At the DFT-r2SCAN level, Se substituting for C in Mg2C (Fm-3m) (1 in 16) (remark: doubtful: the moment doesn't fit the electron count, so bands are partly filled on this k-mesh) shows a net spin magnetisation per cell of 0.816 Bohr magnetons and a maximum spin magnetic moment on a single atom of 0.006 Bohr magnetons.
According to PET-OMAD-S (machine-learned potential), a neutral Pt-on-Y antisite (site 2 of 2) in Y3TaPt12 (P4/mmm) (32-atom cell, from the pure elements) has a formation energy of 4.17 eV.
According to DFT (LDA), NiIr2Fe (I-4m2) has an average DOS within approximately ±0.2 eV of the Fermi level of 1.349 states/eV per atom, a ⟨v_F⟩ of 2.679 10⁵ m/s, a spin polarization ratio near the Fermi energy of -20.61 % and a maximum spin magnetic moment on a single atom of 2.154 Bohr magnetons.
At the rev-vdW-DF2 level, HfZrS4 (Cm) shows an atomic volume of 22.5 A^3/atom.
At the MS-B86bl level, Mn substituting for Co in CoPtNi2Al4 (P4mm) (1 in 4) (remark: doubtful) shows a net spin magnetisation per cell of 0.587 Bohr magnetons and a maximum spin magnetic moment on a single atom of 0.638 Bohr magnetons.
According to DFT-HSE06, Ga2Co3Fe(101) surface (P4/mmm) (5.4 Å thin film) has an average DOS within approximately ±0.2 eV of the Fermi level of 0.224 states/eV per atom, a spin polarization ratio near the Fermi energy of 40.15 % and a maximum spin magnetic moment on a single atom of 3.288 Bohr magnetons.
At the MACE-MPA-0 (machine-learned potential) level, neutral Ga on the Cu site in Ga2Cu2SeTe3 (C2) (32-atom supercell, referenced to the pure elements) shows a formation energy of 0.56 eV.
At the DFT-r2SCAN level, the (010) surface of Hg2Zn3S5 (Imm2) (9.9 Å film) shows an IP of 5.86 eV.
At the DFT (LDA) level, KCsS(100) surface (P4/nmm) (12.6 Å thin film) shows a theoretical band gap E_g of 1.62 eV.
According to DFT-PBEsol, a Mn-on-Cd substitution (site 1 of 2) in Cd3MgTe4 (Pmm2) (1 out of 12) has a ΔE_sub of 0.94 eV.
According to BLYP, a P-on-O substitution (site 2 of 3) in SnHf2Pb3O9 (P3m1) (1 out of 18) (remark: doubtful: it includes the strain energy of another functional's geometry) has a ΔE_sub of 5.65 eV.
According to DFT-PBEsol, a Pb-on-Mo substitution in MoW6Ta (Cmmm) (1 out of 4) has a ΔE_sub of 3.44 eV.
According to DFT-r2SCAN, the (100) surface of Sc3Ir2Cu (Cmmm) (6.8 Å film) has a vacuum work function of 3.74 eV.
According to PET-OMat-S (machine-learned potential), Cu3Ni7 (C2/m) has a shear modulus (VRH average) of 77.90 GPa, a Young's modulus (Voigt–Reuss–Hill average) of 205.5 GPa, a Voigt-Reuss-Hill Poisson ratio ν_VRH of 0.319, an isotropic aggregate V_P of 5.684 km/s, a transverse elastic wave velocity in the polycrystal of 2.930 km/s and an elastic-constant Debye temperature T_D of 439.1 K.
At the DFT-r2SCAN level, Se substituting for Te in ZnTe (P6422) (1 in 12) shows a theoretical width of the largest electronic gap close to E_F of 0.917 eV and a theoretical electronic gap between occupied and empty levels of 0.917 eV. When undoped ZnTe (cubic, F-43m) is measured, the band gap is 2.2 eV (298 K).
According to DFT-PBEsol, the (11-20) surface of BaCeN2 (P63/mmc) (9.1 Å film) has an EA of 1.29 eV.
According to PET-OMat-S (machine-learned potential), Hf2TiSe6 (P-31m) (remark: doubtful: it includes the strain energy of another functional's geometry) has a formation energy from the elements of -1.25 eV atom⁻¹.
According to DFT-r2SCAN, CrUC2 (Pnma) has an average DOS within approximately ±0.4 eV of the Fermi level of 0.950 states/eV per atom.
At the vdW-DF-cx level, the (010) surface of Pb4SnS3Se2 (Cm) (8.4 Å film) shows an IP of 4.53 eV.
At the r2SCAN+SOC level, a neutral Ga vacancy defect in Ga2PdHf6 (P-62m) (27-atom supercell, referenced to the pure elements) (remark: doubtful: it includes the strain energy of another functional's geometry) shows a formation energy of 3.54 eV.
At the DFT-HSE06 level, InAgMgSe3(010) surface (Cm) (8.5 Å thin film) shows an EA of 3.97 eV.
At the SevenNet-l3i5 (machine-learned potential) level, SnCu2SiF12 (P-1) shows an atomic volume of 12.8 A^3/atom.
According to MS0, Nb substituting for In in chalcopyrite AgInSe2 (I-42d) (1 in 8) (remark: doubtful: it includes the strain energy of another functional's geometry) has a ΔE_sub of 0.72 eV.
According to DFT-PBEsol, a Sn-on-In substitution (11-fold site) in In3Cu2 (P-3m1) (1 out of 18) has a ΔE_sub of 0.10 eV.